{"formula": "Sc2Zr8O19", "sg": "P-4m2", "xc": "r²SCAN", "maximum polar LO phonon wavenumber [cm⁻¹]": 738}